Computed values

Compound  System  Method  Remark  a_iso(¹⁴N) [MHz]  b(¹⁴N) in A∥ = a + 2b [MHz]
beta-trisilicon tetranitride  tantalum substitutional on silicon, charge 0, spin 1/2, about Cs symmetry, nucleus: N with 3 Si at 1.74 to 1.76 Å, 3.16 Å from the atom with the most spin  r2SCAN on HSE06 geometries  in a test radical the isotropic part was over 25% off the all-electron value  11.6  0.97